r2SCAN+rVV10 predicts that the (001) surface of YbSi in Cmcm (5.8 Å film) (remark: doubtful: it includes the strain energy of another functional's geometry) has a surface energy γ of 1.24 J/m^2.

PET-MAD-S 1.6 (machine-learned potential) gives the Ga3Al2Sb5(11-20) surface in #160 (4.4 Å film) a surface energy γ of 0.52 J/m^2.